* diamond cubic Si in Fd-3m, C on Si's site next to interstitial F, charge 0, spin 1/2, about Cs symmetry, nucleus: Si with 1 F at 1.83 Å, 1 C at 1.95 Å and 2 Si at 2.38 to 2.39 Å, with the most spin: r2SCAN on HSE06 geometries (remark: this charge is never the stable one; probably depends on the cell's size) spin density integrated over the atom's Voronoi cell 0.187 electrons
* 4H-SiC, Al atom occupying a Si lattice site (Al_Si), 4H polytype, charge 0, spin 1/2, on the hexagonal site of Si, about C1 symmetry, nucleus: C with 3 Si at 1.85 to 1.86 Å and 1 Al at 2.01 Å, with the most spin: DD-PBE0 on HSE06 geometries (remark: the cell is far too small for this state; sensitive to the k-mesh) spin density integrated over the atom's Voronoi cell 0.097 electrons